DFT results

HF/a-InGaZnO4 (coverage 6.0 nm⁻², clean starting surface), removal of one surface atom as ZnF2(g), 1.16 nm² slab cell / RPBE//r2SCAN+rVV10 (remark: not checked against measurements; a rebuilt layer, which a real surface needn't reach; an upper bound; one patch of a glass that a learned potential made) / energy required for removal at the least strongly held site found, any ligands being taken from the surface 2.78 eV
initially bare GaN(10-10), after adsorbing 3.0 HCl per nm², removal of one surface atom as NH3(g), 0.99 nm² cell / rev-vdW-DF2//r2SCAN+rVV10 (remark: not checked against measurements; an upper bound) / energy required for removal at the least strongly held site found, any ligands being taken from the surface 5.52 eV
Cu(111) slab, initially bare, with F surface coverage of 4.6 atoms per square nanometre, removal of one surface atom as CuF(g), 0.66 nm² slab cell / rev-vdW-DF2//r2SCAN+rVV10 (remark: not checked against measurements; an upper bound) / energy required for removal at the least strongly held site found, any ligands being taken from the surface 3.66 eV
monolayer MoS2 + 5.7 F/nm² adsorbed, removal of one surface atom as S2F(g), 1.40 nm² slab cell / rev-vdW-DF2//r2SCAN+rVV10 (remark: not checked against measurements; a rebuilt layer, which a real surface needn't reach; an upper bound; its electronic state is in doubt) / energy required for removal at the least strongly held site found, any ligands being taken from the surface 0.11 eV
Ag(100) slab, initially bare, with Br surface coverage of 6.0 atoms per square nanometre, removal of one surface atom as AgBr(g), 1.33 nm² slab cell / r2SCAN+rVV10 (remark: not checked against measurements; an upper bound) / energy required for removal at the least strongly held site found, any ligands being taken from the surface 3.60 eV
hydroxylated monoclinic HfO2 (001) surface with 7.6 bridging OH/nm², after uptake of 0.9 HF/nm², removal of one surface atom as H2O(g), 1.05 nm² slab cell / RPBE//r2SCAN+rVV10 (remark: not checked against measurements; an upper bound) / energy required for removal at the least strongly held site found, any ligands being taken from the surface 0.63 eV
rearranged OH-terminated amorphous SiO2 after adsorption of 2.8 HF/nm², removal of one surface atom as H2O(g), 1.45 nm² slab cell / r2SCAN+rVV10 (remark: not checked against measurements; a rebuilt layer, which a real surface needn't reach; an upper bound; one patch of a glass that a learned potential made) / energy required for removal at the least strongly held site found, any ligands being taken from the surface 0.58 eV
bare anatase TiO2(101) after fluorine-for-oxygen substitution (1.7 O nm⁻² replaced, F:O exchange ratio 2:1), removal of one surface atom as TiF4(g), 1.16 nm² slab cell / HSE06//r2SCAN+rVV10 (remark: not checked against measurements; an upper bound) / energy required for removal at the least strongly held site found, any ligands being taken from the surface 4.82 eV
clean RuO2(110), removal of one surface atom as Ru(g), 1.18 nm² slab cell / RPBE//r2SCAN+rVV10 (remark: not checked against measurements; an upper bound; its electronic state is in doubt) / energy required for removal at the least strongly held site found, any ligands being taken from the surface 6.71 eV
initially bare InP(110), after adsorbing 16.3 Cl per nm², removal of one surface atom as PCl3(g), 1.47 nm² cell / RPBE//r2SCAN+rVV10 (remark: not checked against measurements; a rebuilt layer, which a real surface needn't reach; an upper bound) / energy required for removal at the least strongly held site found, any ligands being taken from the surface -0.31 eV
4H-SiC(0001), with one H on each top Si atom, after adsorbing 2.0 HF per nm², removal of one surface atom as SiF(g), 0.98 nm² cell / RPBE//r2SCAN+rVV10 (remark: not checked against measurements; a rebuilt layer, which a real surface needn't reach; an upper bound; on the hexagonally stacked one of this polytype's two terraces) / energy required for removal at the least strongly held site found, any ligands being taken from the surface 7.29 eV
Mo(110) slab, initially bare, with H surface coverage of 3.6 atoms per square nanometre, removal of one surface atom as Mo(g), 0.84 nm² slab cell / RPBE//r2SCAN+rVV10 (remark: not checked against measurements; an upper bound) / energy required for removal at the least strongly held site found, any ligands being taken from the surface 6.98 eV
OH-covered bixbyite-type In2O3(111) with 3.4 nm⁻² bridge-bonded OH, after one-for-one Cl-for-OH exchange of 2.3 OH nm⁻², removal of one surface atom as InCl3(g), 1.78 nm² slab cell / rev-vdW-DF2//r2SCAN+rVV10 (remark: not checked against measurements; an upper bound) / energy required for removal at the least strongly held site found, any ligands being taken from the surface 7.54 eV
Ru(0001) at zero adsorbate coverage, removal of one surface atom as Ru(g), 0.76 nm² slab cell / rev-vdW-DF2//r2SCAN+rVV10 (remark: not checked against measurements; an upper bound) / energy required for removal at the least strongly held site found, any ligands being taken from the surface 8.71 eV
monolayer H-terminated Si(111) (one H per top Si atom) after uptake of a further 1.7 H atoms per nm², removal of one surface atom as SiH4(g), 1.15 nm² slab cell / RPBE//r2SCAN+rVV10 (remark: not checked against measurements; a rebuilt layer, which a real surface needn't reach; an upper bound) / energy required for removal at the least strongly held site found, any ligands being taken from the surface 2.88 eV
initially clean Ge(100)-p(2×2) with buckled dimers after adsorption of 1.6 F atoms per nm², removal of one surface atom as GeF(g), 1.28 nm² slab cell / HSE06//r2SCAN+rVV10 (remark: not checked against measurements; an upper bound) / energy required for removal at the least strongly held site found, any ligands being taken from the surface 4.21 eV
rearranged bare (010) surface of β-Ga2O3 after chlorine replaces 2.9 oxygen atoms per square nanometer in a ratio of 2 Cl to one O, removal of one surface atom as GaCl3(g), 1.37 nm² slab cell / rev-vdW-DF2//r2SCAN+rVV10 (remark: not checked against measurements; a rebuilt layer, which a real surface needn't reach; an upper bound) / energy required for removal at the least strongly held site found, any ligands being taken from the surface 3.07 eV
Si0.5Ge0.5(100)-(2×1), one H per dimer atom, with 0.8 H per nm² then replaced by F, removal of one surface atom as SiF(g), 1.23 nm² slab cell / HSE06//r2SCAN+rVV10 (remark: not checked against measurements; an upper bound; one random arrangement of the alloy) / energy required for removal at the least strongly held site found, any ligands being taken from the surface 6.01 eV
AlN(10-10), with one F on each top Al and one H on each top N, after replacing 6.5 N per nm² by 3 F each, removal of one surface atom as AlF3(g), 0.93 nm² cell / r2SCAN+rVV10 (remark: not checked against measurements; a rebuilt layer, which a real surface needn't reach; an upper bound) / energy required for removal at the least strongly held site found, any ligands being taken from the surface 3.49 eV
GaAs (110) surface, bare before adsorption, with 11.8 × 10¹⁴ Cl atoms/cm² adsorbed, removal of one surface atom as GaCl3(g), 1.35 nm² slab cell / rev-vdW-DF2//r2SCAN+rVV10 (remark: not checked against measurements; a rebuilt layer, which a real surface needn't reach; an upper bound) / energy required for removal at the least strongly held site found, any ligands being taken from the surface 0.59 eV
TiN(111), with a full layer of O in the places of the next N, after adsorbing 12.9 Cl per nm², removal of one surface atom as TiCl4(g), 0.93 nm² cell / r2SCAN+rVV10 (remark: not checked against measurements; a rebuilt layer, which a real surface needn't reach; an upper bound) / energy required for removal at the least strongly held site found, any ligands being taken from the surface 0.71 eV
RuAl (110) surface, bare before adsorption, with 12.0 × 10¹⁴ Br atoms/cm² adsorbed, removal of one surface atom as AlBr3(g), 1.00 nm² slab cell / RPBE//r2SCAN+rVV10 (remark: not checked against measurements; a rebuilt layer, which a real surface needn't reach; an upper bound; r2SCAN+rVV10's magnetism here may be an artefact) / energy required for removal at the least strongly held site found, any ligands being taken from the surface 0.08 eV
hydroxylated (111) surface of MgO bearing 13.1 bridging OH groups per nm², following uptake of 2.2 HF molecules per nm², removal of one surface atom as MgF2(g), 0.92 nm² slab cell / r2SCAN+rVV10 (remark: not checked against measurements; a rebuilt layer, which a real surface needn't reach; an upper bound) / energy required for removal at the least strongly held site found, any ligands being taken from the surface 7.06 eV
fluorinated α-Al2O3(0001), with 15.3 bridging F per nm², after replacing 1.5 O per nm² by 2 F each, removal of one surface atom as AlF3(g), 1.37 nm² slab cell / r2SCAN+rVV10 (remark: not checked against measurements; a rebuilt layer, which a real surface needn't reach; an upper bound) / energy required for removal at the least strongly held site found, any ligands being taken from the surface 3.37 eV